Calculated properties

Within PBEsol ΔSCF on r2SCAN+rVV10 geometries, a Si atom (bonded to 3 H and N; one of 3 alike) of intact adsorbed trisilylamine on bare CoSi2(111) slab whose topmost trilayer is Si–Co–Si (at a coverage of 0.91/nm²) (remark: its lab check passed, but had no case like this; at best metastable, as a reacted form is lower) is found to have a core-level Si 2p3/2 binding energy (from the Fermi level, calibrated to one measured line) of 101.06 eV and a core-level Si 2p3/2 binding-energy shift (relative to the substrate's own line) of 1.48 eV. Within rev-vdW-DF2, the reaction SiCl3F* → SiCl2F* + Cl* on Ni/Si-terminated NiSi(111) is found to have a Si-Cl distance in the transition state (breaking bond) of 2.13 Å, a magnitude of the transition state's imaginary frequency (rigid slab) of 104 cm-1, a net Bader charge on the adsorbate in the transition state of -0.22 e and a zero-point correction to the forward barrier of -0.03 eV. Within B2GP-PLYP-D3(BJ)//ωB97X-D3(BJ), the gas-phase ion-pair dissociation e⁻ + PtOCl2 → PtOCl⁺ + Cl⁻ + e⁻ (remark: not checked against measurements; a ground state's spin is unsure) is found to have a thermochemical threshold energy at 0 K of 9.12 eV. layered hexagonal (held flat) ZnO (clamped to the wurtzite phase's (0001) plane at +1% biaxial strain) was studied in r2SCAN+rVV10, where its effective coordination number of Zn equals 3.3, its mean bond length of Zn equals 1.899 Å, its effective coordination number of O equals 3.3 and its mean bond length of O equals 1.899 Å.